Simulation summary

Compound	System	Functional	Result
second transition state in the aqueous cleavage of the Si-O bond of Si(CH3)2(OH)-OSi(OH)3 (a cluster model of a low-k organosilicate) by HF2⁻ with NH4⁺	3 further explicit waters, etchant at 1 mol/L, its parts already together, associative path; at this point: Si-O breaks and H transfer	B3LYP-D4/C-PCM	Si-O distance (bond to the leaving group) 2.062 Å; magnitude of the imaginary frequency 630 cm-1
homogeneous gas-phase protolytic reaction between Si(OCH3)4 and CH3CH2OH producing Si(OCH2CH3)(OCH3)3 and CH3OH	-	ωB97X-D3(BJ)	Si-O distance (new bond in the first product) 1.63 Å; Si-O Mayer bond order (new bond in the first product) 1.22; Hirshfeld charge on the Si in the first product 0.55 e; H-O distance (new bond in the second product) 0.96 Å; H-O Mayer bond order (new bond in the second product) 0.98
first intermediate for Si-O bond breaking with aqueous OH⁻ as the etching species (SiO2 represented by the SiF3-OSiH3 cluster)	6 further explicit waters, etchant at 1 mol/L, associative path; at this point: adduct	B3LYP-D4/C-PCM	Si-O distance (bond to the leaving group) 1.675 Å
second transition state in the aqueous cleavage of the Si-O bond of Si(OH)F2-OH by H2PO4⁻	3 further explicit waters, etchant at 1 mol/L, associative path; at this point: H transfer	B3LYP-D4/C-PCM	Si-O distance (bond to the leaving group) 1.812 Å; magnitude of the imaginary frequency 555 cm-1
transition state of the gas-phase ligand exchange Ni(acac)2 + SiH(CH3)3 → NiH(acac) + Si(CH3)3(OC(CH3)(CHC(CH3)(O)))	triplet path; acac: acetylacetonate	ωB97X-D3(BJ)	Si-O distance (forming bond) 1.91 Å; Si-O Mayer bond order (forming bond) 0.53
first transition state in the aqueous cleavage of the Si-O bond of Si(OSiH3)(OH)F-OSiH3 (a cluster model of SiO2) by two HF	3 further explicit waters, etchant at 1 mol/L, its parts already together, associative path; at this point: Si-F forms	B3LYP-D4/C-PCM	Si-O distance (bond to the leaving group) 1.634 Å; magnitude of the imaginary frequency 148 cm-1; Si-F distance (forming bond) 2.241 Å; angle between the forming bond and the bond to the leaving group 82 degrees
first transition state in the aqueous cleavage of the Si-O bond of SiH(CH3)2-OSiH3 (a cluster model of a silylated oxide or low-k film) by F⁻	3 further explicit waters, etchant at 1 mol/L, associative path; at this point: Si-F forms	B3LYP-D4/C-PCM	Si-O distance (bond to the leaving group) 1.762 Å; magnitude of the imaginary frequency 86 cm-1; Si-F distance (forming bond) 2.218 Å; angle between the forming bond and the bond to the leaving group 170 degrees
first transition state in the aqueous cleavage of the Si-O bond of Si(OH)2-O in the ring Si(OH)2O(SiH2O)3 (a cluster model of SiO2) by H2PO4⁻	3 further explicit waters, etchant at 1 mol/L, associative path; at this point: Si-O forms	B3LYP-D4/C-PCM	Si-O distance (bond to the leaving group) 1.647 Å; magnitude of the imaginary frequency 120 cm-1; Si-O distance (forming bond) 2.253 Å; angle between the forming bond and the bond to the leaving group 81 degrees
the first transition state in the aqueous cleavage of the Si-O bond of Si(OH)3-OB(OH)3⁻ (a cluster model of borosilicate glass) by two HF	3 further explicit waters, etchant at 1 mol/L, its parts already together, associative path; at this point: Si-F forms	B3LYP-D4/C-PCM	Si-O distance (bond to the leaving group) 1.624 Å; magnitude of the imaginary frequency 169 cm-1; Si-F distance (forming bond) 2.124 Å; angle between the forming bond and the bond to the leaving group 88 degrees
the transition state of the gas-phase ligand exchange Cu(acac)2 + SiH(CH3)3 → CuH(acac) + Si(CH3)3(OC(CH3)(CHC(CH3)(O)))	doublet path; acac: acetylacetonate	ωB97X-D3(BJ)	Si-O distance (forming bond) 2.03 Å; Si-O Mayer bond order (forming bond) 0.44
first transition state in the aqueous cleavage of the Si-O bond of Si(OH)F2-OSi(OH)3 (a cluster model of SiO2) by F⁻ with NH4⁺	3 further explicit waters, etchant at 1 mol/L, its parts already together, associative path; at this point: Si-F forms	B3LYP-D4/C-PCM	Si-O distance (bond to the leaving group) 1.611 Å; magnitude of the imaginary frequency 163 cm-1; Si-F distance (forming bond) 2.343 Å; angle between the forming bond and the bond to the leaving group 84 degrees
first intermediate for Si-O bond breaking with aqueous HF2⁻ as the etching species (SiO2 represented by the Si(OSiH3)F2-OSiH3 cluster)	no further explicit waters, etchant at 1 mol/L, associative path; at this point: adduct	B3LYP-D4/C-PCM	Si-O distance (bond to the leaving group) 1.647 Å
homogeneous gas-phase protolytic reaction between Si(CH3)4 and CH3CH2OH producing Si(CH3)3(OCH2CH3) and CH4	-	ωB97X-D3(BJ)	Si-O distance (new bond in the first product) 1.66 Å; Si-O Mayer bond order (new bond in the first product) 1.13; Hirshfeld charge on the Si in the first product 0.43 e; H-C distance (new bond in the second product) 1.10 Å; H-C Mayer bond order (new bond in the second product) 1.00
third intermediate in the aqueous cleavage of the Si-O bond of Si(NH2)3-OSiH3 (a cluster model of silicon oxynitride) by HF with HCl	3 further explicit waters, etchant at 1 mol/L, its parts already together, associative path; at this point: adduct	B3LYP-D4/C-PCM	Si-O distance (bond to the leaving group) 1.746 Å; Si-F distance (new bond) 1.724 Å; angle between the new bond and the bond to the leaving group 91 degrees
aqueous-phase TS2 for H3O⁺ acid hydrolysis of the Si-O bond in the SiO2 model cluster Si(OH)3-OSi(OH)2F	3 further explicit waters, etchant at 1 mol/L, associative path; at this point: 2 H transfers	B3LYP-D4/C-PCM	Si-O distance (bond to the leaving group) 1.825 Å; magnitude of the imaginary frequency 454 cm-1
the second intermediate in the aqueous cleavage of the Si-O bond of SiF3-OSiH3 (a cluster model of SiO2) by acid hydrolysis with H3O⁺	6 further explicit waters, etchant at 1 mol/L, associative path; at this point: adduct	B3LYP-D4/C-PCM	Si-O distance (bond to the leaving group) 1.674 Å
second transition state in the aqueous cleavage of the Si-O bond of Si(OH)2F-OH by two HF	3 further explicit waters, etchant at 1 mol/L, its parts already together, associative path; at this point: Si-O breaks	B3LYP-D4/C-PCM	Si-O distance (bond to the leaving group) 2.208 Å; magnitude of the imaginary frequency 136 cm-1
second transition state in the aqueous cleavage of the Si-O bond of Si(OH)3-OH by F⁻	4 further explicit waters, etchant at 1 mol/L, associative path; at this point: Si-O breaks and H transfer	B3LYP-D4/C-PCM	Si-O distance (bond to the leaving group) 2.534 Å; magnitude of the imaginary frequency 150 cm-1
homogeneous gas-phase protolytic reaction between SiH2I2 and CH3C(O)OH producing SiH2IOC(CH3)(O) and HI	-	ωB97X-D3(BJ)	Si-O distance (new bond in the first product) 1.68 Å; Si-O Mayer bond order (new bond in the first product) 1.10; Hirshfeld charge on the Si in the first product 0.36 e; H-I distance (new bond in the second product) 1.61 Å; H-I Mayer bond order (new bond in the second product) 0.99
third transition state for Si–O bond cleavage in Si(OH)F2-OSiH3 (SiO2 cluster model) by HF in water	6 further explicit waters, etchant at 1 mol/L, associative path; at this point: Si-O breaks	B3LYP-D4/C-PCM	Si-O distance (bond to the leaving group) 2.584 Å; magnitude of the imaginary frequency 75 cm-1
intermediate in the aqueous cleavage of the Si-O bond of Si(OH)2-O in the ring Si(OH)2O(SiH2O)4 (a cluster model of SiO2) by HO2⁻ (keeping its O-O bond)	3 further explicit waters, etchant at 1 mol/L, associative path; at this point: adduct	B3LYP-D4/C-PCM	Si-O distance (bond to the leaving group) 1.684 Å
third transition state for Si–O bond cleavage in Si(OH)2F-OSiH3 (SiO2 cluster model) by HF in water	1 further explicit water, etchant at 1 mol/L, associative path; at this point: Si-O breaks	B3LYP-D4/C-PCM	Si-O distance (bond to the leaving group) 2.310 Å; magnitude of the imaginary frequency 78 cm-1
the first intermediate in the aqueous cleavage of the Si-O bond of SiF3-OSiH3 (a cluster model of SiO2) by water (helped by acetic acid)	3 further explicit waters, etchant at 1 mol/L, associative path; at this point: adduct	B3LYP-D4/C-PCM	Si-O distance (bond to the leaving group) 1.650 Å
second transition state in the aqueous cleavage of the Si-O bond of Si(OH)-O at a bridgehead of the cage Si(OSiH2O)3SiH (a cluster model of SiO2) by water (helped by H3PO4)	3 further explicit waters, etchant at 1 mol/L, associative path; at this point: Si-O breaks and H transfer	B3LYP-D4/C-PCM	Si-O distance (bond to the leaving group) 1.913 Å; magnitude of the imaginary frequency 550 cm-1